First-principles data

formula, symmetry, system, method, relative change in the (0001) interplanar spacing [%]
CrWS2Se2, "P3m1, No. 156", biaxially strained by -3% in the (0001) plane, PBE+D3(BJ), 1.177
ScNbC2 (scandium niobium carbide), "R-3m, No. 166", biaxially strained by +0.5% in the (0001) plane, DFT (PBEsol), -0.311
InBP2, "R3m, No. 160", biaxially strained by -1.2% in the (0001) plane, DFT (PBEsol), 0.667
ordered CoSi0.25Ge0.75, "R3, No. 146", biaxially strained by +1% in the (0001) plane, DFT (PBEsol), -0.692
ordered In0.75Ga0.25As, "R3m, No. 160", biaxially strained by +0.8% in the (0001) plane, r2SCAN meta-GGA, -0.442
tetradymite-type Sb2SeTe2, "R-3m, No. 166", biaxially strained by +2% in the (0001) plane, PBE+D3(BJ), -2.198
wurtzite AlN, P63mc, +1.5% biaxial strain in the (0001) plane, DFT (PBEsol), -0.935
2H-PbI2, P-3m1, +3% biaxial strain in the (0001) plane, rev-vdW-DF2, -3.007
Fe3GeS4O, "P-6m2, No. 187", biaxially strained by -1.2% in the (0001) plane, DFT (PBE), 1.493
titanium disulfide (TiS2), "P-3m1, No. 164", biaxially strained by -2.4% in the (0001) plane, PBE+D3(BJ), 0.954
Al2Ti5C3 MAX phase, -, biaxially strained by +1.5% in the (0001) plane, r2SCAN meta-GGA, -0.643
trigonal tellurium, -, biaxially strained by +0.8% in the (0001) plane, r2SCAN+D3(BJ), -0.493
Ga2In2Se3Te, "P3m1, No. 156", biaxially strained by +1.5% in the (0001) plane, PBE+D3(BJ), -1.045
PbSiGe2, "P3m1, No. 156", biaxially strained by -1.5% in the (0001) plane, DFT (PBE), 0.871
WAlN2 (tungsten aluminum nitride), "P3m1, No. 156", biaxially strained by -1.2% in the (0001) plane, r2SCAN meta-GGA, 0.630
ferroelectric LiNbO3, R3c, -1.5% biaxial strain in the (0001) plane, DFT-LDA, 0.991
PtNi4, R-3m, -2% biaxial strain in the (0001) plane, DFT (PBE), 1.412
Sc5In2N7 (scandium indium nitride), "R-3m, No. 166", biaxially strained by +0.75% in the (0001) plane, DFT (PBE), -0.359
ordered GaP0.5As0.5, "P3m1, No. 156", biaxially strained by -3% in the (0001) plane, DFT (PBEsol), 1.234
AsRuO3, "R3m, No. 160", biaxially strained by -1.6% in the (0001) plane, DFT-LDA, 2.679
Hf5ZrN6 (hafnium zirconium nitride), "P-6m2, No. 187", biaxially strained by -1% in the (0001) plane, r2SCAN meta-GGA, 0.427
In4GaAlAs6 (indium gallium aluminum arsenide), "P3m1, No. 156", biaxially strained by +0.8% in the (0001) plane, DFT-LDA, -0.470
ordered Na0.75Li0.25S, "P-3m1, No. 164", biaxially strained by -2.4% in the (0001) plane, DFT-LDA, 0.873
Mg4S2SeTe, "P3m1, No. 156", biaxially strained by -4.5% in the (0001) plane, DFT (PBE), 3.387